| compound | space group | system | lab value | method | remark | result |
|---|---|---|---|---|---|---|
| Co(0001) surface | No. 166 | film thickness 22.6 Å | Co (phase not stated): mean surface energy = 1.95 J/m² (at melting point) | DFT-PBEsol | - | surface formation energy 2.57 J m⁻² |
| Ag3PTe4(100) surface | No. 31 | film thickness 4.3 Å | - | SOGGA | - | conduction band minimum below the vacuum level 4.05 eV |
| CsCuZrSe3 | No. 63 | neutral Zr vacancy (VZr), 36 atoms/cell | - | vdW-DF-cx | doubtful: the moment doesn't fit the electron count, so bands are partly filled on this k-mesh | cell spin magnetic moment 0.663 μB; largest single-site spin moment (m_max) 0.057 μB |
| SrYIr4 | No. 216 | Ba incorporated on the Sr sublattice (BaSr), 1 out of 4 | - | DFT-HSE06 | - | substitutional energy 0.90 eV |